{"formula": "rhombohedral K10 La1 N1 O15 Si3", "sg": "R3", "xc": "r²SCAN", "ΔHf [eV/atom]": -2.24}
{"formula": "Cr2SnBi4", "sg": "P21/m", "xc": "r2SCAN+rVV10", "ΔHf [eV/atom]": 0.07}
{"formula": "orthorhombic C1 Ge2", "sg": "Cmmm", "xc": "r²SCAN", "ΔHf [eV/atom]": 0.34}
{"formula": "tetragonal Hf12 Ir49 Re3", "sg": "I4/mmm", "xc": "r²SCAN", "ΔHf [eV/atom]": -0.68}
{"formula": "monoclinic Mo2 O7 W1", "sg": "P21/c", "xc": "r2SCAN+rVV10", "ΔHf [eV/atom]": -2.21}
{"formula": "Cu2TiO4", "sg": "C2/c", "xc": "r²SCAN", "ΔHf [eV/atom]": -1.67}
{"formula": "triclinic Br4 Cl5 Sb1", "sg": "P-1", "xc": "optB86b-vdW", "ΔHf [eV/atom]": -0.44}
{"formula": "cubic Ge1 In1", "sg": "F-43m", "xc": "r²SCAN", "ΔHf [eV/atom]": 0.25}
{"formula": "MnGeO4", "sg": "Pmma", "xc": "r²SCAN", "ΔHf [eV/atom]": -1.91}
{"formula": "ScAlZrSe5", "sg": "P-1", "xc": "r2SCAN+rVV10", "ΔHf [eV/atom]": -1.45}
{"formula": "tetragonal Fe8 Nb3 Zr1", "sg": "P-4m2", "xc": "r²SCAN", "ΔHf [eV/atom]": -0.06}
{"formula": "monoclinic O5 Sc2 Sr2", "sg": "P21/c", "xc": "r²SCAN", "ΔHf [eV/atom]": -3.47}
{"formula": "monoclinic Hf2 Ta4 V1 W6", "sg": "Cm", "xc": "r²SCAN", "ΔHf [eV/atom]": -0.07}
{"formula": "monoclinic As1 Fe2 O5", "sg": "P2/c", "xc": "r2SCAN+U", "ΔHf [eV/atom]": -1.56}
{"formula": "triclinic Cu2 F1 P1 Se4", "sg": "P-1", "xc": "r2SCAN+rVV10", "ΔHf [eV/atom]": -0.54}
{"formula": "orthorhombic Si1 Ta1", "sg": "Pnma", "xc": "r²SCAN", "ΔHf [eV/atom]": -0.52}
{"formula": "LaBiFe2O6", "sg": "R3", "xc": "HSE", "ΔHf [eV/atom]": -2.06}
{"formula": "trigonal ordered In0.8Al0.2N", "sg": "P3m1", "xc": "r²SCAN", "ΔHf [eV/atom]": -0.33}
{"formula": "orthorhombic Co5 Mo6 Si7", "sg": "Ama2", "xc": "r²SCAN", "ΔHf [eV/atom]": -0.41}
{"formula": "orthorhombic Al1 O4 Sb1", "sg": "Cmmm", "xc": "r²SCAN", "ΔHf [eV/atom]": -2.31}
{"formula": "hexagonal H27 Li4 Pt9", "sg": "P6/mmm", "xc": "r²SCAN", "ΔHf [eV/atom]": -0.16}
{"formula": "triclinic Cu2 Ni1 O3", "sg": "P-1", "xc": "r2SCAN+U", "ΔHf [eV/atom]": -0.94}
{"formula": "monoclinic Cl2 Cr1", "sg": "P21/c", "measured": "Cl2 Cr1 (orthorhombic, Pnnm): formation enthalpy = -94.5 kcal/mol (298 K)", "xc": "r2SCAN+rVV10", "ΔHf [eV/atom]": -1.41}
{"formula": "rhombohedral Nb3 U1", "sg": "R-3m", "xc": "r²SCAN", "ΔHf [eV/atom]": 0.11}